With DFT (PBEsol), we obtain for the (11-20) surface of NiCu3 in P-6m2 (5.0 Å film) a surface energy of 2.2 J/m2.
Calculations on the (100) RuHfPb2O6 surface in I4/m, no. 87 (film 5.6 angstroms in thickness) with DFT (r2SCAN) (remark: doubtful: the run may have ended in a false, metastable or unconverged electronic or spin state) yield a surface energy of 1.0 J/m2.